Simulation summary

Task: estimate the DFT-r2SCAN result for MoW3Rh8 (Cm) (Cm-type ordering).
Answer: electronic density of states near the Fermi level (within about 0.4 eV) 0.711 states/eV per atom

Q: What does MACE-MPA-0 (machine-learned potential) give for Cr7Pt (I4/mmm)?
A: The lowest ω_opt(Γ) (< 0 if imaginary) is 114.9 cm^-1.

Q: What does evGW@r2SCAN give for Tl2SrZn2S4 (C2/m)?
A: The calculated direct gap E_g,dir is 3.249 eV.

Task: estimate the PBEsol+D3(BJ) result for Au2GaSe3 (Cc).
Answer: calculated electronic band gap 0.0 eV

Q: What does DFT-PBEsol give for CrRh3 (Pm-3m) (moments at tetrahedral angles)?
A: The net magnetic moment μ is 0.0 μB/atom.

Q: What does HSE06@PBE give for InAlPAs (Pmm2) (at a pressure of 3 GPa)?
A: The calculated electronic band gap is 1.7 eV.

Task: estimate the vdW-DF-C09 result for Hf3Sn (Pm-3m).
Answer: enthalpy of formation -0.3 eV atom⁻¹

Task: estimate the r2SCAN+rVV10 result for TiVSnS6 (R3).
Answer: enthalpy of formation -1.0 eV atom⁻¹